First-principles data

crystal & space group & system & functional & remark & electron affinity [eV] & experimental value \\
\hline
tetragonal SiS2 & I-42d & (110) surface, 9.5 Å film & PBE0@PBE & - & 3.6 & - \\
AlBNP(11-20) slab & P3m1 & 6.3 Å thick film & GGA-PBE & - & 3.4 & - \\
quartz-type GeO₂(0001) slab & - & 5.8 Å thick film & HSE06 hybrid DFT & - & 5.9 & - \\
corundum-type In2O3 & R-3c & (0001) surface, 9.7 Å film & HSE06@PBE & - & 4.8 & In2O3 (Ia-3): electron affinity = 4.5 eV \\
BaNaP(10-10) slab & P-62m & 6.8 Å thick film & r²SCAN+D3(BJ)-ATM & - & 1.8 & - \\
ZnSnSb2 & I-42d & (110) surface, 4.5 Å film & HSE06 hybrid DFT & - & 4.1 & - \\
In₂SSe & P6₃mc & ultrathin sheet, 1-layer slab & r²SCAN+D3(BJ) & doubtful & 4.4 & - \\
Al2PAs & R3m & (11-20) surface, 5.9 Å film & PBE0@PBE & - & 4.6 & - \\
In₂P₃Tl(11-20) slab & P3m1 & 4.2 Å thick film & GGA-PBEsol & - & 3.7 & - \\
Se₃Zr & - & ultrathin sheet & r2SCAN meta-GGA & - & 4.7 & - \\
cubic diamond (C) & - & (110) surface plane, 15.1 Å thick hydrogen-passivated film & GGA-PBE & - & 1.0 & - \\
Ge₅P₆Si & Cm & ultrathin sheet, 2L & DFT-LDA & - & 4.4 & - \\
K₂PtSi₂(11-20) slab & P-3m1 & 11.5 Å thick film & HSE06 hybrid DFT & - & 3.3 & - \\
LaNbO₄(001) slab & I4₁/a & 8.6 Å thick film & GGA-PBEsol & - & 2.9 & - \\
SnGeBi4Te8 & C2/m & sheet, 2 layers & r²SCAN+rVV10 & - & 4.4 & - \\
chalcopyrite As₂CdSn(110) slab & - & 6.5 Å thick film & PBEsol+D3(BJ) & - & 4.7 & As2CdSn (I-42d): electron affinity = 4.9 eV \\
TlAlPAs & P3m1 & (11-20) surface, 6.2 Å film & optB86b-vdW & - & 4.9 & - \\
Ge₅Si(100) slab & I-4m2 & 8.1 Å thick hydrogen-passivated film & PBE0@PBE & - & 2.9 & - \\
Si3N4 & - & (0001) film, about 7 Å thick & r²SCAN+rVV10 & - & 3.8 & - \\
AlAs₄Ga₄P(100) slab & Imm2 & 8.0 Å thick film & r2SCAN meta-GGA & doubtful: the k-points may have missed a band edge, or a crossing of bands & 4.0 & - \\
Ge₄SeTe₃ & - & ultrathin sheet & GGA-PBE & - & 3.4 & - \\
TiGe2O6 & C2/c & (001) surface, 5.2 Å film & GGA-PBEsol & - & 4.7 & - \\
Al₃As₅Ga₂(11-20) slab & R3m & 8.1 Å thick film & HSE06 hybrid DFT & - & 3.9 & - \\
BeCSSi & - & ultrathin sheet & HSE03 & doubtful & 4.3 & - \\
AsTa(100) slab & I4₁md & 3.5 Å thick film & GGA-PBEsol & - & 4.9 & - \\
O₂PbSn & Pmma & ultrathin sheet, 2L & r²SCAN+rVV10 & - & 2.8 & - \\
AsGaIn₂P₂(100) slab & Imm2 & 8.3 Å thick film & GGA-PBE & - & 3.9 & - \\
HfO₂ & - & (100)-oriented film, t ≈ 8 Å, outermost O atoms replaced with Se & optB88-vdW & - & 4.9 & - \\
AlGaN₂(100) slab & Pca2₁ & 5.5 Å thick film & HSE06@PBE & - & 3.1 & - \\
chalcopyrite MgSnAs2 & I-42d & (110) surface, 6.5 Å film & GGA-PBEsol & - & 4.7 & - \\
BaSnO2 & P21/c & (010) surface, 5.5 Å film & GGA-PBE & - & 0.3 & - \\
CdCl₂ & - & Cl-site Br (Br_Cl) in a sheet, site fraction 1/24 & r2SCAN meta-GGA & - & 3.7 & - \\